Simulation summary

Formula	System	Functional	Result
clean NiAl(110)	reaction Hf(NMe2)4 → C8H23HfN4* + H* (by C-H scission; Hf(NMe2)4 = tetrakis(dimethylamido)hafnium) at a full inhibitor layer of aniline (bound by aniline → C6H6N* + ½ H2; 4.3 per nm²), less one molecule per cell,, 0.92 nm² cell	r²SCAN+rVV10	partial charge of the reacting Al atom at the transition state from Bader analysis 1.63 e; partial charge of the reacting C atom at the transition state from Bader analysis 0.50 e; partial charge of the reacting H atom at the transition state from Bader analysis -0.27 e
polar orthorhombic (Pca21) Hf0.5Zr0.5O2 with Ce on 6.25% of the cation sites	(001) film at -2% biaxial strain, one quasi-random Hf15Zr15Ce2O64 cell, uniform polarization reversal with the polar and spacer layers swapping roles	r²SCAN+rVV10	V‡ per cation site 33.08 Å^3; computed electronic band gap (at the transition state) 2.7 eV